When the reaction In-O-H* + SiCl4 → In-O-SiCl3* + HCl (next cycle's ligand exchange; following O-H* + InMe3 → O-InMe2* + CH4 and then O-InMe2* + H2O → O-InMe(OH)* + CH4 and then O-InMe(OH)* + H2O → O-In(OH)2* + CH4; the grafted In is bonded to one O and one OH of the surface) on α-cristobalite SiO$_{2}$(101) at a hydroxyl coverage of 4.9 nm⁻² (one OH per silanol Si) (1.63 nm² surface cell) is calculated with RPBE//r2SCAN+rVV10 (remark: not checked against measurements; the starting surface has a lower form), the pre-reaction adsorption energy (negative = energetically favorable) is 0.32 eV and the reaction energy at the best site found, after byproduct desorption and relative to the separated reactants is -0.25 eV.
We ran r2SCAN ΔSCF on r2SCAN+rVV10 geometries on a surface Ni atom (bonded to 4 Si, and to S of the adsorbate; 0.2 Å above the adsorbate-free surface's top heavy atom) beside reacted SF4 (split into F2S (on Ni) and 2 × F (on Si)) on bare NiSi(010), in the setting Pnma, whose b is the shortest axis (coverage 0.89 per nm²) (remark: its lab check passed, but had no case like this; the thin slab distorts; the surface is metastable, as it has a lower form; other products may be lower) and found that its Ni 2p3/2 chemical shift referenced to the substrate's own Ni 2p3/2 line is -0.19 eV, its initial-state Ni 2p3/2 chemical shift referenced to the substrate signal is -0.18 eV and its Ni 2p3/2 final-state shift vs. the substrate line is -0.01 eV.
When Y impurity in vanadium mononitride in P$\bar{6}$m2, hexagonal (element-rich limits at μ$_{i}$ = μ$_{i}$(pure element) or where a vacancy formation energy reaches zero, other compounds neglected) is calculated with PBEsol on r2SCAN geometries (remark: the same calculation in r2SCAN missed its lab check; a structure wasn't relaxed in its final electronic state; this route is in doubt), the equilibrium activation energy for diffusion by the V vacancy mechanism, relative to its most stable site (V-rich limit) is 6.52 eV and the activation energy for V-vacancy-mediated diffusion at equilibrium under N-rich conditions, referenced to the most stable site is 3.77 eV.
When interstitial titanium in 4H-carborundum (polytype 4H, total charge Q = +4) is calculated with r2SCAN meta-GGA (remark: such values missed their lab check), the average change in carbon 1s binding energy from its perfect-crystal value for 3 atoms 2.0 Å from the defect center (initial-state approximation) is 3.16 eV, the average change in carbon 1s binding energy from its perfect-crystal value for 3 atoms 2.4 Å from the defect center (initial-state approximation) is 2.48 eV and the average change in carbon 1s binding energy from its perfect-crystal value for 3 atoms 3.7 Å from the defect center (initial-state approximation) is 1.49 eV.
When Al on Si's site next to interstitial O in diamond cubic Si in Fd-3m (net spin 1 μB at charge 0 and 0 μB at charge -1) is calculated with HISS (remark: one charge is never the lowest (negative U)), the ΔQ (0/-1) is 1.90 amu^½ Å and the max. atomic displacement, 0/-1 is 0.26 Å.
When the gas-phase ligand exchange SiF4 + SiH(CH3)3 → SiHF3 + SiF(CH3)3 is calculated with r2SCAN-D4//ωB97X-D3(BJ) (remark: not checked against measurements), the H(TS) − H(separated reactants) at 298 K on the singlet (S = 0) surface is 134.3 kJ/mol.
When an interstitial hydrogen atom paired with a substitutional sulfur atom on the molybdenum site in molybdenum in Im$\bar{3}$m, cubic (pair at 2.95 Å in a cell of 108 lattice sites, no bridging host atoms, 4 Mo in the first shell of H) is calculated with RPBE on rescaled r2SCAN geometries (remark: not checked against measurements), the binding energy (positive for attraction) is 0.231 eV.
When one adsorbed Cr atom on an Ir(100) substrate is calculated with r2SCAN+rVV10 (remark: functionals disagree on its spin), the d$_{min}$(adatom–Ir) at the lowest-energy adsorption site is 2.58 Å, the adsorption height at the most stable site, measured from the clean surface's topmost atom is 1.75 Å, the Bader charge in the ground-state adsorption site is 0.89 e and the adatom local spin magnetic moment, magnitude, by Hirshfeld analysis at the energetically most favourable site is 3.65 μ_B.
When interstitial Y in amorphous W$_{39}$Si$_{23}$N$_{38}$ (geometry-optimized from the largest cavities, site average) is calculated with r2SCAN meta-GGA (remark: a learned potential made the glass), the q$_{Bader}$(Y) at the energy minimum is 1.95 e, the V$_{Bader}$(Y) at the energy minimum is 13.3 Å^3, the magnetic moment on Y at its relaxed site is 0 μ_B and the relaxed NN distance around Y is 2.25 Å.
When the elementary step Ti(cyclo[CCHCHCHCH])* → Ti* + cyclo[CCHCHCHCH]* over TiN(100) with mixed N/Ti termination is calculated with rev-vdW-DF2, the Ti-C separation at the saddle point for the dissociating bond is 3.51 Å, the transition-state imaginary-mode wavenumber with immobile slab atoms, sign dropped is 47 cm-1, the Bader charge on the adsorbate in the transition state (net) is -0.33 e and the ZPE(TS) − ZPE(reactant state) is -0.07 eV.
When the SiF3-NHSi(OH)3 + H2O reaction in aqueous solution (Si–N cleavage, silicon nitride cluster model) (extra explicit H2O: 3, medium: pure water, mechanism: associative) is calculated with ωB97M-V/C-PCM//B3LYP-D4 (remark: this method missed its lab check; in ωB97M-V/SMD it lies below a neighboring minimum, so is no barrier from that side), the ΔG(separated reactants → TS2) at 25 °C (H transfer) is 11.6 kJ/mol.
We ran PBEsol on r2SCAN+rVV10 geometries on a wurtzite AlN(0001) thin-film capacitor with its top and bottom Pt(111) electrodes shorted together (8 cation planes thick, fcc Pt strained to fit the film, single domain, with 1/3 F added for each outermost cation at its top interface, polarized toward the top interface) (remark: not checked against measurements; an electrode reconstructed; an electrode reconstructed in the reference capacitor) and found that its change in the top electron barrier on going from the stoichiometric to the off-stoichiometric interface is -0.53 eV.